Computed values

When LaSi2TaO8 (space group I-4m2) is calculated with PBEsol (remark: without LO-TO splitting), the highest zone-center phonon frequency is 1029 cm-1.